Calculated properties

Formula & Symmetry & System & Method & Remark & κph [W/mK] & Isotopically pure lattice thermal conductivity [W/mK] & κph with boundary scattering for 100 nm grains [W/mK] & Lattice heat diffusivity [mm²/s] & Isochoric heat capacity Cv [MJ/(m³ K)] & Heat-capacity-weighted anharmonic linewidth (% of frequency) \\
\hline
Yb2FeS4 & Fd-3m, no. 227 & 300 K & r²SCAN & metallic, and in good metals electrons carry most of the heat; the lattice part leaves out scattering by electrons, so may be too high & 6.9 & 7.0 & 3.0 & 4.1 & 1.69 & 1.2 \\
CsBaVS4 & Pnma & at 300 K & r2SCAN+rVV10 & - & 0.57 & 0.57 & 0.50 & 0.44 & 1.30 & 4.0 \\